With HISS, we obtain for interstitial H in amorphous In-Ga-Zn oxide (In:Ga:Zn = 1:1:2) (162-atom sample no. 8, Fermi level at the conduction band minimum, against ½H2) (remark: a learned potential made the glass; not checked against measurements) a formation energy E^f[X^q] of the lowest-energy site, q = +1 of -0.58 eV and a formation energy at the most stable site in charge state -1 (hydride only at charge -1) of 0.06 eV. With r2SCAN, we obtain for Hf₀.₅Zr₀.₅O₂ (polar orthorhombic Pca2₁) doped with Y on 6.25% of the cation sublattice and charge-balanced by vacancies on 1.56% of O sites ((111) film at -2% biaxial strain, one quasi-random Hf15Zr15Y2O63 cell) (remark: not checked against measurements) an a of 5.225 angstrom, a b of 5.035 angstrom and a unit-cell parameter c of 5.086 angstrom. With r²SCAN+rVV10, we obtain for a Cl atom (bonded to 3 Ir of the surface) of reacted Si2Cl6 (split into Cl2Si (on Ir), Cl3Si (on Ir) and Cl (on Ir)) on Ir(111) (clean surface) (coverage 0.98 per nm²) (remark: other products may be lower) a minimum adsorbate–substrate bond length d(Cl–Ir) of 2.45 angstrom, a maximum bond length r_max(Cl–Ir_surf) of 2.53 angstrom and a height above the topmost non-hydrogen atom of the adsorbate-free surface of 1.9 angstrom. With RPBE//rev-vdW-DF2, we obtain for the reaction SiCl2I2* → SiClI2* + Cl* on Si-terminated MnP-type RhSi(011) (axes b < a < c) (remark: a reactant or product has no intact minimum; further bonds break past the saddle) a TS energy vs. gas-phase reactant of 0.59 eV. Calculations on the gas-phase ligand exchange GeH4 + AlCl3 → GeH3Cl + AlHCl2 with ωB97X-D3(BJ) yield a Ge-Cl bond length in the first product (bond formed by the reaction) of 2.15 angstrom, a Ge–Cl Mayer bond order in the first product (new bond) of 1.01, a net atomic charge of Ge in the first product by Hirshfeld partitioning of 0.33 e, a d(Al–H) of the new bond in the second product of 1.56 angstrom, a MBO(Al–H) for the new bond in the second product of 0.96 and a Hirshfeld charge at the Al center of the second product of 0.54 e. With rev-vdW-DF2, we obtain for Ir(CH₂CHCH₂)(CO)₃(ads) → Ir(CO)₃(ads) + CH₂CHCH₂(ads) on mixed-terminated (Al/Ir) IrAl(110) (remark: this method puts whole depositions too far uphill) a ΔrE for separately adsorbed species of -0.46 eV. With HSE06, we obtain for Os_{Si} in 4H-silicon carbide (on the hexagonal site of Si, net spin 0 μB at charge 0 and 1 μB at charge -1) (remark: such energies were too low in their lab check) a vertical emission energy for recombination of a conduction band electron with the defect in charge state 0 of 0.08 eV, a vertical absorption energy for exciting an electron from the defect at charge -1 to the conduction band of 0.60 eV, a vertical optical emission energy, defect to valence band, charge -1 before capture of 2.54 eV and a vertical photoionization energy for hole emission from charge state 0 of 3.06 eV. With PBEsol on r²SCAN geometries, we obtain for one excess Li atom in hydrogenated a-SiCN at 39 at.% H (charge 0, mean over cells' lowest sites) (remark: not checked against measurements; the glass is a bond-switching model; charge or spin leaves the guest in some cells; the glass settled further in some cells) a solution energy relative to bulk Li of 0.34 eV and a solution energy with a gas-phase Li atom as reference of -1.34 eV. With RPBE-D3//r²SCAN+rVV10, we obtain for Hf(NEtMe)4 adsorbed on α-cristobalite SiO2(101) with 4.9 single silanols per nm² (coverage 0.61 per nm², reacted: HfC12H34N4 (with H2 from the surface, on O)) (remark: the same calculation in r2SCAN+rVV10 missed its lab check; other products may be lower) an adsorption energy with surface reaction, referenced to the gas-phase molecule (exothermic negative) of -2.76 eV. Calculations on threefold-coordinated Ge atom bonded to two Ge and one O, close to the HfO₂/Ge(001) interface (0.3 Å into the Ge from interface 2, the lower (001) face of Ge against HfO2) with HSE06 (remark: one site in one model) yield a net spin magnetic moment in charge state 0 of 1 μ_B, a shortest interatomic distance from the Ge atom to a bonded neighbour, O, charge state 0 of 1.903 angstrom, an IAO charge of the Ge atom, charge state 0 of 0.54 e and a Hirshfeld spin on the main spin-bearing atom, Ge, q = 0 of 0.45 μ_B. With LAK on r²SCAN geometries, we obtain for an In atom (neighbours O at 2.04, 2.04, 2.07, 2.25 and 2.33 Å; nearest metal In at 3.08 Å; 3.67 Å from the defect) at an O vacancy (charge +1; the missing O was bonded to 2 In and 1 Ga; nearest metals Ga at 1.3 Å, In at 1.9 Å, In at 2.7 Å, Ga at 3.3 Å and Zn at 3.6 Å) in low-density a-InGaZnO₄ (ρ = 5.53 g/cm³) (remark: not checked against measurements; a learned potential made the glass; the isotropic part lacks core polarization; this form is never the stable one in HSE06) an isotropic hyperfine constant A_iso of ¹¹⁵In of 126 MHz, a smallest-magnitude eigenvalue of the In-115 hyperfine matrix of 123 MHz, a principal ¹¹⁵In hyperfine coupling constant of intermediate magnitude of 123 MHz and a principal hyperfine parameter Aii of ¹¹⁵In (largest in magnitude) of 133 MHz. With r²SCAN ΔSCF on r²SCAN+rVV10 geometries, we obtain for a surface Al atom (bonded to 3 O, and to O of the adsorbate; 0.3 Å above the adsorbate-free surface's top heavy atom) beside intact adsorbed HCOOH on bare α-Al2O3(0001) (coverage 0.73 per nm²) (remark: at best metastable, as a reacted form is lower) an Al 2p3/2 binding energy shift relative to the substrate peak of -0.04 eV, an initial-state component of the Al 2p3/2 binding energy shift with respect to the substrate line of -0.50 eV and a relaxation contribution to the Al 2p3/2 chemical shift with respect to the substrate peak of 0.46 eV. With r2SCAN, we obtain for molybdenum (space group Im3̄m, no. 229) (in uniaxial strain normal to (100), lateral lattice held) an E_strain at tensile strain ε = 1.2% of 3.3 meV atom⁻¹, an E_strain at tensile strain ε = 3% of 20.1 meV atom⁻¹, an E_strain at tensile strain ε = 6% of 75.7 meV atom⁻¹ and an E_strain at tensile strain ε = 9% of 160.1 meV atom⁻¹. Calculations on the gas-phase reaction cyclo[C(CH2CH3)CH2CH2CH2CH] → cyclo[C(CH2CH3)CH2CH2CHCH] + H with a collision-limit estimate on r²SCAN-D4//PBE0-D3(BJ) with Lindemann falloff (remark: not checked against measurements) yield a log10 of the upper-bound first-order rate constant (s⁻¹) at 300 °C under 100 Pa of N₂ of -12.6. With one-shot HSE06 on r²SCAN+rVV10 orbitals and geometries, we obtain for a free-standing (100) film of 3 cation layers cut from body-centred tetragonal (P42/mnm) GaN (indexed on a 5.5 × 5.5 × 3.2 Å cell, bare) (remark: not checked against measurements; the k-mesh can miss a band edge) an IP (average of both sides) of 6.36 eV, an EA (average of both surfaces) of 3.18 eV and a theoretical energy gap (counting any surface states) of 3.18 eV. Calculations on gaseous Pt(MeCp)Me3 (name: trimethyl(methylcyclopentadienyl)platinum) with ωB97M-V without VV10//ωB97X-D3(BJ) yield a dipole moment of 2.05 D.